Within HISS, Te on the O site (TeO) in monoclinic HfO2 [P21/c] (O site type: 3 × Hf at mean 2.08 Å, spin polarization 0 μB at q = +2 and 1 μB at q = +1) (remark: it has rearranged away from the named sites; one charge is never the lowest (negative U); such values missed their lab check) is found to have an emission FWHM at 0 K for electron capture in charge state +2 of 0.54 eV.